Calculations on neutral interstitial boron (B_i) in BaAgZn2 (space group R-3m) (cell size N_atoms = 32) with HSE06 yield an electronic DOS in a window of about ±0.4 eV centered on the Fermi energy of 0.480 states/eV per atom.

Calculations on a (10-10) slab of Nb2Mn3Al (space group P63/mmc) (4.2 Å slab) with PBEsol yield a magnetic moment per atom of 0.6 μ_B/atom.

Calculations on arsenic on the silicon site (AsSi) (4-fold site) in Sr2Cu4ZnSi3 (space group C222) (substituted fraction x = 1/9) with PBEsol yield an electronic DOS in a window of about ±0.4 eV centered on the Fermi energy of 0.410 states/eV per atom.

Calculations on a (010) slab of CsRbTlSb (space group Imm2) (6.2 Å slab) with HSE06 yield a surface energy γ of 0.1 J/m^2.

With PBEsol, we obtain for a (010) slab of KZrSe2F (space group P21/m) (3.8 Å slab) an electron affinity χ of 4.0 eV.

Calculations on the (001) surface of Mg2SiO4 (space group Fddd) (5.4 Å film) with HSE06 yield a surface energy γ of 1.1 J/m^2.

With LDA, we obtain for hafnium on the indium site (HfIn) in ZnInAlTe4 (space group I-4) (substituted fraction x = 1/5) (remark: doubtful: the moment doesn't fit the electron count, so bands are partly filled on this k-mesh) a total spin magnetic moment of the cell of 0.765 μ_B and a highest spin magnetic moment among all atomic sites of 0.456 μ_B.

With PBEsol, we obtain for substitutional K on the Rb site in monoclinic rubidium metaphosphate (space group No. 14) (1 in 8) a calculated maximum bandgap in the neighbourhood of the Fermi energy of 5.287 eV and a calculated HOMO-LUMO gap of 5.287 eV.

Calculations on a neutral Hg-on-Se antisite in Hg4SSe2Te (space group I-42m) (32-atom cell) with HSE06 yield a calculated maximum bandgap in the neighbourhood of the Fermi energy of 0.506 eV.

With r2SCAN, we obtain for V substituting for Ta (site 2 of 2) in SrTa4O11 (space group P6322) (1 in 8) a calculated maximum bandgap in the neighbourhood of the Fermi energy of 2.501 eV and a calculated HOMO-LUMO gap of 2.501 eV.

With r2SCAN, we obtain for Rb2CoNi2S4 (space group Fmmm) a lattice parameter along the a axis of 5.858 Å, a b-axis lattice constant of 9.853 Å and a lattice parameter c of 13.94 Å.

With optB88-vdW, we obtain for tin on the bismuth site (SnBi) in La5Cu2Bi (space group I4/mcm) (substituted fraction x = 1/4) (remark: doubtful: it includes the strain energy of another functional's geometry) a substitutional energy of 0.3 eV.

Calculations on boron on the gallium site (BGa) (next to 3 P and 1 Sb) in Ga2Al2P3Sb (space group Pm) (substituted fraction x = 1/8) with HSE06 (remark: doubtful: it includes the strain energy of another functional's geometry) yield a substitutional energy of 1.4 eV.

Calculations on a film with its surfaces parallel to the (010) planes of FeCoSi (≈7 Å thick, Co → Zr substitution at the outermost Co sites) with HSE06 yield an electronic DOS in a window of about ±0.2 eV centered on the Fermi energy of 0.423 states/eV per atom, a DOS spin polarization near EF of -25.66 % and a highest spin magnetic moment among all atomic sites of 2.974 μ_B.

Calculations on the (11-20) surface of CsO3Cl (space group R3m) (12.7 Å film) with HSE06@PBE yield a calculated minimum vertical band gap of 6.892 eV.

Calculations on a neutral vacant aluminum site (VAl) in RuCuAl4 (space group I4/mmm) (24-atom supercell, referenced to the pure elements) with r2SCAN yield a ΔEf of 1.3 eV.

Calculations on neutral interstitial lithium (Li_i) in MgZn7O8 (space group I-42m) (cell size N_atoms = 32) with r2SCAN yield a calculated maximum bandgap in the neighbourhood of the Fermi energy of 1.405 eV and a calculated HOMO-LUMO gap of 0.000 eV.

With SevenNet-0 (machine-learned potential), we obtain for BaAgSn (space group P213) a cell volume per atom of 34 A^3/atom.

With PET-OMAD-S (machine-learned potential), we obtain for iodine on the tellurium site (ITe) in Pb2SnSe2Te (space group P-3m1) (substituted fraction x = 1/4) a substitutional energy of -0.2 eV.

With r2SCAN, we obtain for arsenic on the oxygen site (AsO) in LaYO3 (space group P-6m2) (substituted fraction x = 1/18) a total spin magnetic moment of the cell of 1 μ_B and a highest spin magnetic moment among all atomic sites of 0.510 μ_B.

With PBEsol, we obtain for a (001) slab of alpha-Np (8.3 Å slab) an electronic DOS in a window of about ±0.2 eV centered on the Fermi energy of 2.809 states/eV per atom.

Calculations on S substituting for Se in skippenite (Bi2Se2Te) (space group R-3m) (1 in 14) with LDA yield a substitutional energy of 0.0 eV.

Calculations on VMnGa (space group I4mm) with MACE-MPA-0 (machine-learned potential) yield an arithmetic mean of the Voigt and Reuss shear moduli of 83.35 GPa, a Young's modulus (Voigt–Reuss–Hill average) of 210.1 GPa, an elastic stiffness c11 of 231.3 GPa, an elastic stiffness c12 of 107.0 GPa, an elastic stiffness c13 of 100.9 GPa and an elastic stiffness c33 of 233.2 GPa.

With r2SCAN, we obtain for Si4GeSn3 (space group Cm) an electronic DOS in a window of about ±0.4 eV centered on the Fermi energy of 0.074 states/eV per atom.